Relaxed structures from a DFT study of these cases:
- an O vacancy with added 2 H near the interface of SiO2 on 4H-SiC(11-20)
- an O vacancy near the interface of SiO2 on 4H-SiC(11-20)

They can include metastable forms and reference structures, such as a clean host or a free molecule. Learned potentials proposed many of the starting structures, and made any amorphous part.

A periodic cell (C80H6O56Si106), relaxed in HSE06:
248
Lattice="10.6618 0 0 0 10.0772 0 0.455 0.5969 26.1351" pbc="T T T"
C 8.1 2.115 0.536
Si 2.796 0.158 0.635
C 2.826 2.08 0.588
C 6.409 9.522 0.611
Si 8.112 0.211 0.723
Si 4.571 5.194 0.741
C 4.551 7.08 0.667
C 10.051 7.22 0.739
Si 6.343 7.622 0.672
Si 1.022 2.632 0.767
Si 6.327 2.725 0.78
C 0.933 4.529 0.792
C 6.333 4.595 0.834
Si 9.922 5.35 0.8
C 1.078 9.512 0.756
Si 1.177 7.667 0.892
Si 9.019 2.721 2.143
Si 5.447 0.141 2.165
Si 0.124 0.162 2.228
Si 3.696 2.661 2.191
C 7.272 7.102 2.227
Si 9.048 7.764 2.236
C 3.672 9.611 2.203
C 9.011 9.651 2.234
C 0.119 2.046 2.26
C 5.46 2.028 2.262
C 3.684 4.545 2.253
C 9.027 4.612 2.279
Si 1.911 5.153 2.299
Si 7.25 5.218 2.32
Si 3.718 7.707 2.256
C 1.983 7.024 2.375
C 2.793 2.046 3.743
C 8.134 2.074 3.723
C 6.356 9.602 3.724
Si 2.8 0.154 3.753
Si 8.127 0.181 3.762
Si 1.012 2.665 3.796
Si 6.351 2.668 3.784
C 1.017 4.547 3.826
C 6.349 4.558 3.819
Si 4.578 5.186 3.791
Si 9.912 5.199 3.814
C 4.613 7.086 3.778
C 9.917 7.101 3.784
Si 1.037 7.705 3.827
Si 6.381 7.719 3.769
C 1.027 9.595 3.766
Si 0.134 0.148 5.309
Si 5.464 0.147 5.282
C 0.129 2.038 5.326
C 5.463 2.039 5.311
Si 3.685 2.663 5.296
Si 9.018 2.673 5.293
C 3.688 4.553 5.324
C 9.02 4.56 5.335
Si 1.915 5.183 5.345
Si 7.244 5.188 5.339
C 1.924 7.078 5.349
C 7.256 7.084 5.309
Si 3.701 7.704 5.311
Si 9.026 7.714 5.317
C 3.689 9.593 5.293
C 9.015 9.605 5.299
C 2.797 2.036 6.838
C 8.128 2.04 6.834
Si 6.351 2.66 6.846
C 4.587 7.074 6.842
Si 6.362 7.701 6.841
C 1.023 9.59 6.848
C 6.354 9.588 6.823
Si 2.8 10.219 6.837
Si 8.13 10.223 6.837
Si 1.02 2.66 6.865
C 1.025 4.549 6.876
C 6.355 4.549 6.865
Si 4.58 5.179 6.86
Si 9.913 5.183 6.865
C 9.917 7.079 6.852
Si 1.031 7.701 6.871
C 5.462 2.029 8.373
C 10.793 2.034 8.406
Si 3.684 2.652 8.383
Si 9.018 2.657 8.382
C 3.691 4.541 8.396
C 9.023 4.546 8.394
Si 1.917 5.175 8.41
Si 7.247 5.176 8.394
C 1.922 7.071 8.4
C 7.254 7.069 8.374
Si 3.697 7.693 8.375
Si 9.027 7.696 8.385
C 3.687 9.582 8.375
C 9.018 9.585 8.373
Si 5.464 10.212 8.364
Si 10.794 10.217 8.387
C 2.789 2.022 9.918
C 8.13 2.026 9.919
Si 6.349 2.648 9.908
C 1.028 4.541 9.949
C 6.36 4.536 9.927
Si 4.583 5.165 9.934
Si 9.917 5.17 9.927
C 4.591 7.061 9.898
C 9.925 7.065 9.917
Si 1.033 7.693 9.932
Si 6.369 7.684 9.908
C 1.016 9.584 9.925
C 6.353 9.573 9.896
Si 2.792 10.207 9.916
Si 8.128 10.208 9.907
Si 1.019 2.654 9.954
C 5.447 2.016 11.42
C 7.288 7.046 11.432
Si 3.7 7.675 11.424
C 9.017 9.576 11.439
Si 5.447 10.2 11.422
C 10.799 2.041 11.522
Si 3.672 2.636 11.457
Si 9.021 2.644 11.46
C 3.683 4.519 11.47
C 9.037 4.531 11.461
Si 1.919 5.169 11.491
Si 7.257 5.155 11.463
C 1.926 7.065 11.465
Si 9.053 7.688 11.453
C 3.676 9.569 11.454
Si 10.791 10.219 11.466
C 4.647 6.985 12.883
Si 6.386 7.664 12.935
C 6.323 9.538 12.933
C 2.791 2.022 13.006
C 8.088 1.992 12.977
Si 6.331 2.617 12.953
C 6.358 4.507 12.991
Si 4.59 5.109 13.006
Si 9.921 5.184 12.991
C 9.948 7.066 13.004
Si 1.071 7.704 13.017
C 1.002 9.585 13.002
Si 2.772 10.209 12.999
Si 8.088 10.168 12.963
Si 1.043 2.684 13.088
C 1.074 4.582 13.076
C 5.439 1.909 14.407
Si 8.953 2.692 14.437
Si 3.853 7.634 14.372
Si 3.705 2.599 14.544
C 8.972 4.566 14.506
C 7.235 7.097 14.518
C 2.074 7.169 14.545
Si 9.003 7.637 14.521
C 3.715 9.467 14.466
C 8.978 9.498 14.455
Si 5.447 10.151 14.469
Si 10.685 10.174 14.493
C 10.696 1.998 14.586
Si 7.13 5.215 14.578
Si 1.998 5.29 14.624
C 3.776 4.504 14.657
H 5.972 2.194 15.305
H 8.485 9.887 15.352
H 3.027 2.081 15.75
O 4.787 7.224 15.698
O 0.938 5.021 15.83
O 0.576 9.449 15.842
O 3.086 9.439 15.787
O 6.192 9.47 15.779
Si 9.993 5.274 15.913
O 9.684 6.881 15.852
Si 6.3 7.844 15.946
O 8.43 2.319 15.989
O 0.326 2.389 15.97
Si 1.795 8.391 15.962
Si 5.141 4.678 16.068
H 6.569 3.039 16.771
O 5.639 3.279 16.826
Si 9.706 2.776 16.938
O 9.587 4.389 17.224
O 4.419 5.26 17.434
O 6.931 7.503 17.405
O 1.647 7.646 17.375
O 9.746 2.043 18.337
Si 4.524 4.586 18.911
Si 7.118 8.176 18.889
Si 1.646 7.943 18.962
O 8.521 8.989 18.951
O 3.838 3.143 19.12
O 5.788 9.062 19.085
O 3.16 8.377 19.26
O 0.5 9.035 19.293
O 6.055 4.489 19.406
O 3.97 0.651 19.601
Si 9.319 2.198 19.887
O 3.739 5.574 19.908
O 1.361 6.641 19.884
Si 4.385 9.213 19.859
O 7.782 2.639 19.991
Si 9.734 9.309 19.995
Si 3.356 2.004 20.143
O 7.197 7.168 20.13
O 1.744 2.074 20.216
O 9.573 0.748 20.503
Si 6.893 3.826 20.612
O 10.194 3.271 20.704
Si 2.44 5.853 20.809
Si 1.023 3.065 21.276
O 7.769 4.982 21.296
O 1.753 4.503 21.353
O 9.667 8.486 21.373
O 4.561 8.774 21.407
Si 7.163 6.444 21.572
O 3.765 2.095 21.705
O 5.969 3.297 21.796
O 5.636 6.468 22.118
O 2.984 6.737 22.057
Si 4.394 7.479 22.37
Si 5.037 2.325 22.651
O 8.084 7.073 22.736
O 1.039 2.386 22.755
Si 8.961 8.42 22.819
O 5.847 0.984 23.002
O 7.95 9.628 23.144
Si 7.141 0.701 23.933
O 4.427 7.957 23.909
O 8.048 2.044 23.959
O 4.553 2.983 24.031
O 10.119 8.328 23.952
O 10.033 3.765 24.063
Si 0.863 3.159 24.161
O 2.222 4.05 24.363
O 7.593 4.569 24.459
Si 8.639 3.31 24.77
Si 3.638 3.691 25.135
Si 3.966 8.362 25.389
Si 10.301 8.986 25.411
O 6.465 10.48 25.4
Si 7.77 5.792 25.532
O 7.451 7.409 25.487
O 0.969 9.953 25.548
O 3.87 9.996 25.502
O 9.151 10.117 25.544
O 0.776 2.457 25.624
O 4.308 5.113 25.561
H 6.01 2.893 25.748
O 9.378 5.638 25.703
O 2.481 7.748 25.71
H 1.913 5.529 26.059

A periodic cell (C80H6O56Si106, charge -1, net moment 1 μB), relaxed in HSE06:
248
Lattice="10.6618 0 0 0 10.0772 0 0.455 0.5969 26.1351" pbc="T T T"
C 8.112 2.121 0.534
Si 2.808 0.165 0.636
C 2.841 2.086 0.587
C 6.425 9.529 0.614
Si 8.128 0.217 0.722
Si 4.582 5.2 0.736
C 4.564 7.088 0.667
C 10.064 7.227 0.737
Si 6.356 7.63 0.671
C 1.087 9.519 0.75
Si 1.038 2.642 0.775
Si 6.34 2.734 0.779
C 0.947 4.538 0.785
C 6.345 4.604 0.83
Si 9.934 5.358 0.796
Si 1.188 7.676 0.893
Si 9.035 2.73 2.142
Si 0.14 0.172 2.226
Si 5.463 0.15 2.166
Si 3.712 2.67 2.19
C 3.699 4.554 2.248
C 7.289 7.111 2.221
Si 9.064 7.774 2.235
C 3.687 9.62 2.2
C 9.029 9.66 2.23
C 5.475 2.038 2.258
C 0.135 2.057 2.263
C 9.043 4.622 2.272
Si 1.927 5.164 2.295
Si 7.266 5.227 2.316
Si 3.734 7.716 2.257
C 2 7.034 2.372
C 2.81 2.057 3.738
C 8.151 2.086 3.716
C 6.375 9.614 3.72
Si 2.818 0.166 3.754
Si 8.145 0.193 3.761
Si 1.03 2.677 3.797
Si 6.369 2.679 3.781
C 1.036 4.559 3.818
C 6.368 4.57 3.811
Si 4.597 5.197 3.787
Si 9.931 5.211 3.808
C 4.633 7.097 3.773
C 9.936 7.112 3.776
Si 1.056 7.717 3.825
Si 6.4 7.73 3.766
C 1.046 9.607 3.759
Si 0.155 0.162 5.308
Si 5.486 0.161 5.282
C 0.149 2.052 5.321
C 5.484 2.053 5.302
Si 3.706 2.676 5.293
Si 9.039 2.686 5.289
C 3.71 4.567 5.316
C 9.041 4.574 5.324
Si 1.937 5.196 5.339
Si 7.266 5.202 5.333
C 1.946 7.092 5.341
C 7.278 7.097 5.301
Si 3.723 7.718 5.31
Si 9.048 7.727 5.313
C 3.71 9.607 5.288
C 9.036 9.618 5.291
Si 2.824 0.157 6.838
Si 8.152 0.162 6.835
C 2.82 2.051 6.828
C 8.151 2.055 6.823
Si 6.373 2.675 6.842
C 4.612 7.09 6.835
C 9.942 7.095 6.84
Si 6.386 7.717 6.84
C 1.046 9.605 6.84
C 6.377 9.604 6.817
Si 1.044 2.675 6.861
C 1.05 4.564 6.863
C 6.379 4.565 6.851
Si 4.606 5.194 6.856
Si 9.938 5.199 6.856
Si 1.056 7.717 6.867
C 5.487 2.046 8.36
C 0.156 2.051 8.394
Si 3.711 2.669 8.377
Si 9.043 2.674 8.375
C 3.719 4.559 8.386
C 9.051 4.562 8.374
Si 1.946 5.192 8.401
Si 7.275 5.193 8.385
C 1.949 7.088 8.388
C 7.28 7.087 8.365
Si 3.724 7.71 8.376
Si 9.053 7.714 8.379
C 3.713 9.599 8.369
C 9.044 9.602 8.363
Si 0.158 10.235 8.386
Si 5.489 10.23 8.368
C 2.818 2.042 9.902
C 8.154 2.043 9.898
Si 1.048 2.671 9.948
Si 6.375 2.666 9.905
C 1.061 4.559 9.93
C 6.393 4.555 9.903
Si 4.62 5.183 9.932
Si 9.946 5.187 9.91
C 4.62 7.079 9.891
C 9.953 7.082 9.902
Si 1.061 7.712 9.926
Si 6.396 7.706 9.909
C 1.045 9.603 9.916
C 6.377 9.593 9.894
Si 2.824 10.228 9.92
Si 8.151 10.227 9.904
C 5.487 2.041 11.407
Si 3.715 2.655 11.447
Si 9.038 2.66 11.447
C 9.062 4.548 11.428
C 1.958 7.085 11.447
C 7.311 7.065 11.425
Si 3.734 7.698 11.425
Si 9.075 7.708 11.444
C 9.043 9.595 11.426
Si 5.48 10.23 11.443
C 10.816 2.06 11.5
C 3.734 4.542 11.464
Si 1.972 5.188 11.467
Si 7.28 5.171 11.453
C 3.708 9.588 11.452
Si 10.815 10.24 11.461
Si 9.994 5.201 12.93
C 4.673 7.01 12.888
Si 6.414 7.686 12.944
C 6.351 9.56 12.949
C 2.803 2.044 12.955
C 8.116 2.007 12.956
Si 6.335 2.616 13.015
C 6.392 4.518 12.972
C 1.12 4.602 13.02
Si 4.629 5.133 13.031
C 9.976 7.085 12.98
Si 1.095 7.731 12.999
C 1.032 9.607 12.989
Si 2.807 10.242 13.002
Si 8.107 10.187 12.959
Si 1.076 2.701 13.065
C 5.447 1.945 14.413
Si 8.998 2.688 14.41
C 9.121 4.559 14.422
Si 3.867 7.68 14.368
C 9.007 9.509 14.439
Si 3.743 2.577 14.503
Si 7.34 5.179 14.459
C 7.262 7.074 14.516
C 2.086 7.193 14.52
Si 9.024 7.649 14.504
C 3.741 9.509 14.479
Si 5.484 10.242 14.512
Si 10.714 10.188 14.483
C 10.746 2.005 14.57
C 3.73 4.516 14.633
Si 2.007 5.309 14.568
H 8.506 9.895 15.334
H 2.958 2.066 15.645
O 4.75 7.274 15.715
O 0.988 5.037 15.805
O 9.717 6.883 15.824
O 6.233 9.445 15.776
O 0.579 9.451 15.84
O 3.081 9.453 15.792
O 8.484 2.316 15.947
Si 10.046 5.28 15.868
Si 6.29 7.821 15.94
Si 1.801 8.397 15.948
O 0.364 2.405 15.956
H 6.028 5.305 16.049
H 5.635 2.567 16.125
Si 4.737 4.598 16.249
O 5.211 3.144 16.808
Si 9.722 2.793 16.902
O 9.619 4.41 17.18
O 6.886 7.482 17.425
O 1.629 7.637 17.361
O 3.981 5.131 17.603
O 9.754 2.085 18.323
Si 7.087 8.153 18.892
Si 4.373 4.5 19.036
Si 1.648 7.879 18.951
O 8.523 8.91 18.955
O 5.782 9.084 19.121
O 3.192 8.224 19.248
O 3.787 3.038 19.308
O 5.961 4.467 19.345
O 0.52 8.989 19.319
O 3.798 0.535 19.641
Si 9.265 2.182 19.853
O 7.723 2.615 19.948
O 1.342 6.587 19.893
Si 4.354 9.139 19.861
Si 9.734 9.272 19.983
O 3.709 5.464 20.136
O 7.125 7.151 20.148
Si 3.253 1.883 20.258
O 1.649 2.034 20.302
O 9.527 0.72 20.446
Si 6.802 3.789 20.543
O 10.096 3.234 20.751
Si 2.357 5.823 20.908
Si 0.919 3.041 21.331
O 7.657 4.932 21.284
O 1.614 4.497 21.45
O 9.668 8.476 21.382
O 4.527 8.719 21.415
Si 7.102 6.41 21.577
O 5.836 3.224 21.686
O 3.679 1.91 21.82
O 2.898 6.742 22.141
O 5.588 6.432 22.164
Si 4.346 7.446 22.396
Si 5 2.269 22.651
O 8.063 7.043 22.715
O 0.976 2.342 22.801
Si 8.948 8.389 22.815
O 5.871 0.972 23.012
O 7.954 9.607 23.157
Si 7.165 0.697 23.938
O 4.427 7.958 23.922
O 8.072 2.043 23.953
O 4.577 2.988 24.025
O 10.103 8.302 23.959
O 10.043 3.793 24.092
Si 0.859 3.153 24.186
O 2.233 4.026 24.36
O 7.6 4.572 24.458
Si 8.645 3.313 24.773
Si 3.655 3.687 25.131
Si 3.975 8.37 25.397
Si 10.308 8.984 25.405
O 6.482 10.494 25.405
Si 7.777 5.8 25.527
O 7.455 7.418 25.479
O 0.977 9.954 25.54
O 3.883 10.005 25.503
O 9.162 10.121 25.54
O 0.776 2.458 25.648
O 4.317 5.115 25.556
H 6.025 2.905 25.744
O 9.384 5.659 25.701
O 2.49 7.754 25.712
H 1.928 5.534 26.051

A periodic cell (C80H6O56Si106, charge -2), relaxed in HSE06:
248
Lattice="10.6618 0 0 0 10.0772 0 0.455 0.5969 26.1351" pbc="T T T"
C 8.089 2.104 0.534
Si 2.787 0.14 0.63
C 2.817 2.063 0.584
C 6.4 9.512 0.609
Si 8.103 0.199 0.723
Si 4.558 5.178 0.732
C 4.538 7.066 0.663
C 10.04 7.208 0.742
Si 6.33 7.611 0.667
C 1.065 9.499 0.749
Si 1.013 2.62 0.767
Si 6.317 2.716 0.775
C 0.922 4.518 0.781
C 6.323 4.586 0.825
Si 9.91 5.34 0.796
Si 1.163 7.657 0.896
Si 9.01 2.713 2.142
Si 5.438 0.133 2.163
Si 0.115 0.155 2.225
Si 3.686 2.651 2.188
C 3.674 4.536 2.243
C 7.263 7.095 2.217
Si 9.039 7.757 2.237
C 3.663 9.601 2.195
C 9.004 9.644 2.229
C 0.11 2.04 2.257
C 5.45 2.021 2.252
C 9.018 4.605 2.27
Si 1.902 5.145 2.293
Si 7.241 5.211 2.312
Si 3.71 7.698 2.255
C 1.975 7.016 2.372
C 2.784 2.041 3.734
C 8.125 2.071 3.713
C 6.349 9.599 3.715
Si 2.792 0.149 3.752
Si 8.119 0.178 3.761
Si 1.004 2.661 3.795
Si 6.342 2.664 3.778
C 1.01 4.544 3.815
C 6.342 4.555 3.804
Si 4.571 5.181 3.786
Si 9.905 5.196 3.808
C 4.606 7.082 3.77
C 9.91 7.097 3.776
Si 1.03 7.702 3.827
Si 6.373 7.715 3.765
C 1.02 9.592 3.757
Si 0.128 0.148 5.309
Si 5.458 0.147 5.281
C 0.122 2.039 5.317
C 5.456 2.039 5.295
Si 3.679 2.663 5.294
Si 9.011 2.673 5.29
C 3.682 4.554 5.31
C 9.014 4.561 5.32
Si 1.909 5.183 5.341
Si 7.238 5.188 5.329
C 1.919 7.079 5.34
C 7.251 7.085 5.296
Si 3.696 7.704 5.311
Si 9.021 7.714 5.316
C 3.683 9.594 5.284
C 9.009 9.605 5.289
C 2.791 2.04 6.825
C 8.123 2.044 6.818
Si 6.345 2.664 6.839
C 6.351 4.554 6.839
C 4.583 7.079 6.831
C 9.914 7.083 6.838
Si 6.358 7.706 6.84
C 1.018 9.594 6.837
C 6.349 9.593 6.811
Si 2.796 10.224 6.84
Si 8.124 10.228 6.837
Si 1.015 2.664 6.864
C 1.021 4.553 6.861
Si 4.577 5.183 6.855
Si 9.909 5.187 6.859
Si 1.028 7.705 6.871
C 5.458 2.036 8.349
C 10.79 2.042 8.392
Si 3.682 2.66 8.383
Si 9.014 2.665 8.378
C 3.688 4.551 8.379
C 9.021 4.553 8.371
Si 1.916 5.182 8.407
Si 7.245 5.184 8.378
C 1.919 7.079 8.388
C 7.251 7.078 8.36
Si 3.695 7.702 8.379
Si 9.024 7.704 8.384
C 3.683 9.591 8.365
C 9.015 9.593 8.36
Si 5.461 10.222 8.368
Si 10.791 10.226 8.39
C 2.788 2.036 9.904
C 8.126 2.035 9.895
Si 6.344 2.662 9.9
C 6.362 4.55 9.88
C 1.029 4.553 9.929
Si 4.587 5.176 9.931
Si 9.917 5.178 9.918
C 4.588 7.074 9.888
C 9.923 7.074 9.901
Si 1.03 7.704 9.933
Si 6.366 7.698 9.913
C 1.016 9.596 9.914
C 6.348 9.585 9.886
Si 2.793 10.223 9.924
Si 8.122 10.219 9.908
Si 1.019 2.665 9.955
C 5.452 2.032 11.388
C 3.691 4.541 11.45
C 9.037 4.54 11.427
Si 7.252 5.163 11.439
C 7.281 7.059 11.419
Si 3.701 7.697 11.431
C 3.674 9.589 11.45
C 9.016 9.586 11.423
Si 5.448 10.226 11.44
C 10.794 2.055 11.504
Si 3.683 2.655 11.462
Si 9.013 2.655 11.452
Si 1.93 5.181 11.484
C 1.923 7.08 11.451
Si 9.043 7.698 11.451
Si 10.787 10.235 11.468
C 8.089 1.997 12.946
C 6.36 4.512 12.898
C 4.642 7.012 12.878
C 6.322 9.552 12.935
C 2.788 2.062 12.992
Si 6.309 2.624 12.989
C 1.083 4.602 13.046
Si 4.606 5.127 13.016
Si 9.929 5.186 12.968
C 9.937 7.074 12.986
Si 1.06 7.721 13.013
Si 6.385 7.674 12.954
C 1.003 9.604 12.992
Si 8.073 10.179 12.959
Si 2.78 10.257 13.011
Si 1.053 2.705 13.085
C 5.439 1.948 14.39
Si 8.949 2.689 14.415
C 9.005 4.553 14.448
Si 3.843 7.683 14.365
C 8.97 9.492 14.437
C 7.208 7.06 14.525
C 2.061 7.197 14.527
Si 8.964 7.623 14.511
C 3.714 9.515 14.468
Si 10.672 10.182 14.484
Si 5.457 10.253 14.495
C 10.705 2.001 14.572
Si 3.771 2.647 14.55
C 3.793 4.565 14.648
Si 7.1 5.11 14.552
Si 2.027 5.305 14.611
H 8.465 9.886 15.326
H 3.001 2.14 15.706
O 4.715 7.307 15.719
O 0.94 5.034 15.796
O 9.678 6.872 15.829
O 0.544 9.451 15.842
O 3.048 9.481 15.777
O 6.197 9.466 15.756
Si 9.991 5.263 15.862
Si 6.264 7.837 15.947
Si 1.78 8.412 15.939
O 8.456 2.278 15.951
O 0.329 2.389 15.961
H 5.929 2.624 16.106
Si 5.15 4.713 16.22
O 5.608 3.235 16.797
Si 9.685 2.778 16.902
H 5.979 5.733 16.905
O 9.589 4.391 17.188
O 1.629 7.667 17.363
O 6.924 7.668 17.44
O 3.948 4.89 17.482
O 9.71 2.071 18.331
Si 4.351 4.336 18.913
Si 7.081 8.274 18.919
Si 1.668 7.844 18.954
O 8.53 9.006 19.018
O 4.006 2.784 19.206
O 5.755 9.186 19.182
O 3.25 8.045 19.269
O 5.911 4.483 19.375
O 0.567 8.983 19.359
O 3.496 10.446 19.706
Si 9.242 2.185 19.863
O 1.303 6.551 19.869
Si 4.304 9.09 19.884
O 7.691 2.584 19.982
Si 9.781 9.304 20.012
O 3.534 5.151 20.059
O 7.111 7.228 20.149
Si 3.245 1.843 20.224
O 1.679 2.222 20.255
O 9.607 0.753 20.491
Si 6.774 3.792 20.535
O 10.054 3.261 20.75
Si 2.311 5.756 20.865
O 7.666 4.95 21.222
Si 0.875 3.096 21.338
O 9.694 8.491 21.404
O 4.529 8.708 21.443
Si 7.104 6.419 21.536
O 1.469 4.574 21.575
O 5.861 3.255 21.743
O 3.702 1.888 21.779
O 5.596 6.407 22.14
O 2.935 6.688 22.051
Si 4.347 7.407 22.378
Si 4.999 2.262 22.637
O 8.062 7.031 22.695
O 0.955 2.326 22.782
Si 8.944 8.374 22.814
O 5.864 0.959 23.003
O 7.944 9.587 23.165
Si 7.15 0.68 23.933
O 4.388 7.893 23.92
O 8.062 2.022 23.958
O 4.542 2.943 24.024
O 10.084 8.274 23.972
O 10.025 3.776 24.093
Si 0.842 3.132 24.171
O 2.213 4.005 24.363
O 7.582 4.553 24.455
Si 8.629 3.296 24.771
Si 3.634 3.658 25.126
Si 3.946 8.337 25.389
Si 10.284 8.963 25.411
O 6.46 10.478 25.4
Si 7.754 5.782 25.522
O 7.429 7.399 25.474
O 0.954 9.932 25.54
O 3.856 9.973 25.495
O 9.141 10.102 25.544
O 0.756 2.435 25.636
O 4.3 5.086 25.552
H 6.005 2.888 25.737
O 9.36 5.645 25.7
O 2.46 7.729 25.714
H 1.902 5.514 26.047

A periodic cell (C80H6O56Si106, charge +3, net moment 1 μB), relaxed in HSE06:
248
Lattice="10.6618 0 0 0 10.0772 0 0.455 0.5969 26.1351" pbc="T T T"
C 8.096 2.114 0.542
Si 2.836 0.181 0.626
C 2.817 2.087 0.598
C 6.418 9.511 0.611
Si 8.106 0.22 0.741
Si 4.565 5.183 0.73
C 4.54 7.074 0.655
Si 6.338 7.614 0.677
C 1.064 9.576 0.728
Si 1.011 2.619 0.76
Si 6.318 2.722 0.778
C 0.919 4.521 0.793
C 6.327 4.592 0.833
Si 9.9 5.317 0.816
C 10.03 7.21 0.767
Si 1.149 7.564 0.893
Si 5.446 0.144 2.171
Si 3.688 2.666 2.202
Si 9.001 2.711 2.153
C 3.673 4.553 2.25
C 7.253 7.094 2.239
C 3.665 9.612 2.198
Si 0.085 0.143 2.291
C 0.112 2.027 2.255
C 5.45 2.031 2.265
C 9.012 4.603 2.291
Si 1.899 5.141 2.302
Si 7.231 5.21 2.329
Si 3.721 7.712 2.253
Si 9.015 7.757 2.275
C 8.991 9.64 2.253
C 1.974 7.043 2.385
C 2.781 2.051 3.748
C 8.118 2.075 3.731
C 6.338 9.604 3.735
Si 2.792 0.161 3.76
Si 8.103 0.185 3.786
Si 1.003 2.664 3.803
Si 6.334 2.672 3.793
C 1 4.552 3.826
C 6.331 4.561 3.827
Si 4.563 5.192 3.796
Si 9.893 5.198 3.827
C 4.593 7.092 3.782
C 9.9 7.101 3.801
Si 6.361 7.721 3.782
C 1.015 9.594 3.784
Si 1.015 7.708 3.851
Si 0.113 0.158 5.331
Si 5.444 0.157 5.295
C 0.111 2.047 5.332
C 5.445 2.047 5.322
Si 3.669 2.672 5.305
Si 8.999 2.681 5.303
C 3.669 4.562 5.327
C 9 4.567 5.345
Si 7.223 5.196 5.348
C 7.234 7.092 5.323
Si 3.681 7.713 5.319
Si 9.003 7.721 5.336
C 3.67 9.601 5.301
C 8.996 9.611 5.315
Si 1.897 5.188 5.354
C 1.905 7.084 5.361
Si 2.778 0.156 6.846
C 2.775 2.049 6.845
C 8.106 2.053 6.845
C 6.331 9.603 6.841
Si 8.105 0.16 6.852
Si 1 2.674 6.872
Si 6.329 2.674 6.857
C 1.002 4.561 6.884
C 6.332 4.563 6.873
Si 4.558 5.193 6.862
Si 9.89 5.197 6.874
C 4.564 7.088 6.853
C 9.894 7.092 6.87
Si 1.008 7.714 6.882
Si 6.337 7.715 6.853
C 1.002 9.602 6.864
C 5.435 2.048 8.394
C 10.766 2.052 8.418
Si 3.658 2.672 8.384
Si 8.992 2.677 8.385
C 3.665 4.56 8.399
C 8.997 4.565 8.404
Si 1.892 5.194 8.414
Si 7.222 5.196 8.396
C 1.896 7.089 8.415
C 7.228 7.09 8.392
Si 3.671 7.712 8.383
Si 9 7.716 8.397
C 3.662 9.601 8.389
C 8.992 9.604 8.392
Si 5.437 10.232 8.379
Si 10.768 10.236 8.399
C 2.758 2.044 9.924
C 8.096 2.05 9.929
Si 6.318 2.675 9.922
C 6.332 4.563 9.934
Si 4.555 5.19 9.925
Si 9.892 5.196 9.927
C 4.564 7.085 9.916
C 9.897 7.089 9.94
Si 1.005 7.717 9.94
Si 6.339 7.714 9.915
C 0.988 9.608 9.946
C 6.323 9.602 9.927
Si 2.764 10.23 9.922
Si 8.1 10.232 9.919
Si 0.99 2.677 9.957
C 0.999 4.564 9.958
Si 3.633 2.666 11.448
Si 8.986 2.679 11.447
Si 3.668 7.704 11.432
Si 5.41 10.234 11.446
C 5.405 2.046 11.459
C 10.757 2.068 11.539
C 3.652 4.548 11.463
C 9.007 4.565 11.47
Si 1.89 5.197 11.487
Si 7.229 5.194 11.452
C 1.895 7.091 11.48
C 7.256 7.091 11.455
Si 9.025 7.721 11.466
C 3.647 9.593 11.471
C 8.986 9.606 11.465
Si 10.763 10.245 11.481
C 4.615 7.025 12.913
Si 6.339 7.725 12.935
C 2.736 2.034 12.987
C 8.04 2.028 12.98
Si 6.287 2.672 12.971
C 6.327 4.551 12.98
Si 4.552 5.148 12.976
Si 9.906 5.215 12.981
C 9.928 7.093 13.04
Si 1.054 7.735 13.025
C 0.977 9.614 13.031
C 6.275 9.617 12.999
Si 2.75 10.225 13.007
Si 8.055 10.204 12.975
Si 1 2.712 13.088
C 1.049 4.608 13.089
Si 8.946 2.744 14.363
Si 3.834 7.678 14.406
Si 3.583 2.627 14.506
C 8.947 4.596 14.506
Si 7.123 5.255 14.53
C 7.203 7.135 14.515
Si 8.968 7.681 14.515
C 3.707 9.525 14.513
C 8.944 9.534 14.476
Si 10.66 10.187 14.518
C 10.637 2.018 14.62
C 5.396 2.068 14.561
C 3.741 4.517 14.614
Si 1.968 5.331 14.627
C 2.058 7.208 14.557
Si 5.429 10.238 14.572
H 8.456 9.913 15.38
H 2.927 2.138 15.739
O 5.853 2.824 15.744
Si 5.246 4.462 15.821
O 0.883 5.079 15.835
O 4.759 7.269 15.782
O 3.036 9.497 15.81
Si 9.944 5.295 15.918
Si 6.26 7.882 15.894
O 0.521 9.447 15.876
O 6.193 9.504 15.867
O 8.321 2.336 15.975
O 10.854 2.42 16.023
O 9.506 6.895 15.951
Si 1.771 8.421 15.972
H 7.299 2.541 16.068
Si 9.62 2.824 17.012
H 8.093 7.192 17.044
O 9.489 4.429 17.235
O 1.654 7.605 17.345
O 4.823 4.719 17.351
O 7.198 7.495 17.366
O 9.507 2.056 18.37
Si 4.722 4.33 18.919
Si 1.74 7.794 18.941
Si 7.254 8.145 19.03
O 5.854 8.89 18.991
O 8.643 8.941 19.023
O 4.001 2.921 19.14
O 3.282 8.156 19.21
O 6.245 4.252 19.433
O 0.637 8.9 19.352
O 3.991 0.462 19.542
O 3.889 5.429 19.737
O 1.475 6.446 19.789
Si 4.451 9.05 19.82
Si 9.365 2.135 19.991
Si 3.418 1.811 20.146
Si 9.901 9.243 20.059
O 1.811 1.938 20.192
O 7.306 7.06 20.177
O 7.839 2.421 20.369
O 9.81 0.695 20.501
O 10.315 3.251 20.642
Si 2.606 5.703 20.694
Si 6.95 3.694 20.779
Si 1.13 2.975 21.24
O 1.966 4.351 21.271
O 7.835 4.882 21.392
O 9.753 8.43 21.424
O 4.693 8.664 21.362
O 3.812 1.871 21.704
Si 7.255 6.351 21.656
O 5.868 3.33 21.884
O 3.115 6.618 21.929
O 5.732 6.404 22.181
Si 4.466 7.398 22.36
Si 5.021 2.234 22.689
O 1.073 2.362 22.744
O 8.178 7.02 22.783
Si 9.024 8.384 22.858
O 5.909 0.936 22.99
O 8.014 9.593 23.165
Si 7.189 0.674 23.938
O 4.383 7.921 23.882
O 8.08 2.024 23.961
O 10.179 8.31 23.997
O 4.481 2.854 24.061
Si 0.873 3.153 24.142
O 10.043 3.755 24.055
O 2.216 4.059 24.362
O 7.599 4.556 24.462
Si 8.651 3.301 24.771
Si 3.626 3.674 25.134
Si 3.967 8.351 25.372
O 6.486 10.454 25.393
O 4.319 5.09 25.542
Si 7.766 5.784 25.533
O 7.463 7.41 25.492
Si 10.257 8.944 25.459
O 3.852 9.984 25.489
O 0.79 2.431 25.604
O 1.006 9.91 25.626
O 9.207 10.151 25.564
H 6.007 2.88 25.744
O 9.378 5.642 25.7
O 2.46 7.757 25.702
H 1.89 5.506 26.047
